We ran SevenNet-0 (machine-learned potential) on tetragonal GaPd$_5$Zr (space group P4/mmm, no. 123) (remark: without LO-TO splitting) and found that its top optical phonon is 207 cm-1. When orthorhombic GePdPtSi (space group Pmn2$_1$, no. 31) is calculated with MACE-MPA-0 (machine-learned potential), the energy of formation is -0.6 eV/atom. When YInSe2 (space group R-3m) is calculated with DFT-PBEsol, the elastic Debye temperature is 235.8 K. When monoclinic PbSSe$_3$Zn$_3$ (space group Cm, no. 8) is calculated with DFT-HSE06, the lowest optical phonon at the zone centre (negative if imaginary) is 32.73 cm⁻¹. Experimentally, unstrained ZnTiO3 (R-3) has a band gap of 3.1 eV. When LiNbO3-type zinc metatitanate (+1.6% strain along [1$\bar{1}$00], no Poisson relaxation) is calculated with DFT (LDA), the theoretical smallest direct gap is 2.845 eV. When L10 PtV (uniaxially strained by +1% along [001]) is calculated with DFT-HSE06 (remark: without LO-TO splitting), the top optical phonon is 232 cm-1. We ran EAM (force field) on Ta2W (space group I4/mmm) and found that its lowest optical phonon at the zone centre (negative if imaginary) is 130.1 cm⁻¹. We ran PET-OMat-S (machine-learned potential) on tetragonal Hf$_2$Mg$_3$Ru (space group P4/mmm, no. 123) and found that its bulk modulus is 63 GPa. We ran PBEsol+DMFT on trigonal BrKO$_6$Pd (space group P312, no. 149) and found that its largest lasting moment of a d shell in the paramagnet is 0.026 μB and its largest instantaneous moment of a d shell is 1.121 μB. We ran MACE-MPA-0 (machine-learned potential) on tetragonal In$_3$Te$_2$W (space group I4/mmm, no. 139) (remark: doubtful: the cell is unstable against strain in DFT) and found that its shear modulus (Hill average) is 13.76 GPa, its Young's modulus (Hill average) is 37.09 GPa, its elastic constant C11 is 75.45 GPa, its elastic constant C12 is 69.12 GPa, its elastic constant C13 is 19.42 GPa and its elastic constant C33 is 43.25 GPa. We ran DFT-r2SCAN on rhombohedral BeCd$_5$Te$_6$ (space group R3, no. 146) (remark: without LO-TO splitting) and found that its top optical phonon is 382 cm-1. When cubic Ag$_3$FO$_4$S (space group P$\bar{4}$3m, no. 215) (at 4 gigapascals) is calculated with HSE06+BSE, the binding energy of the lowest direct exciton is 0.788 eV and the refractive index at 589 nm with excitons is 1.873. Experiment gives unstrained SiO2 (amorphous, fused silica) a band gap of 8.7 eV. We ran r2SCANh on β-cristobalite silicon dioxide (space group I$\bar{4}$2d, no. 122) (biaxially strained by -0.8% in the (001) plane) and found that its theoretical band gap is 7.5 eV. When monoclinic ordered Sb$_2$Se$_{0.5}$Te$_{2.5}$ (space group C2/m, no. 12) is calculated with DFT-PBEsol, the density of states within about 0.2 eV of the Fermi level is 0.294 states/eV per atom. We ran DFT (LDA) on HfTaMg2 (space group P4/mmm) and found that its density of states within about 0.2 eV of the Fermi level is 1.013 states/eV per atom and its mean Fermi velocity is 3.331 10⁵ m/s. We ran N12 on trigonal C$_2$Hf$_3$N$_4$V$_3$ (space group P3m1, no. 156) and found that its density of states within about 0.4 eV of the Fermi level is 0.540 states/eV per atom. When Cu3Au-type Au$_3$Pd is calculated with SCAN, the volume is 16 Å³/atom. We ran PET-OMat-S+D3(BJ) (machine-learned potential) on trigonal ClH$_2$I$_3$La$_2$ (space group P3m1, no. 156) (remark: without LO-TO splitting) and found that its top optical phonon is 957 cm-1. We ran DFT (LDA) on LuCd (space group R-3m) and found that its density of states within about 0.4 eV of the Fermi level is 0.802 states/eV per atom. When orthorhombic AsCa$_2$MgP (space group Cmc2$_1$, no. 36) is calculated with PET-OMat-S (machine-learned potential) (remark: without LO-TO splitting), the top optical phonon is 334 cm-1. When hexagonal F$_2$HNa (space group P6$_3$/mmc, no. 194) is calculated with DFT-PBEsol, the static permittivity is 4. When tetragonal Ag$_2$Ba$_2$H$_2$SeTe (space group P4mm, no. 99) is calculated with HISS+SOC, the bulk modulus is 39 GPa. We ran DFT-r2SCAN on tetragonal AuK$_5$O$_2$Te (space group P4/mmm, no. 123) and found that its theoretical smallest direct gap is 1.672 eV. When Cu3Ag3O2 (space group P1) is calculated with MACE-MPA-0 (machine-learned potential), the bulk modulus is 102 GPa.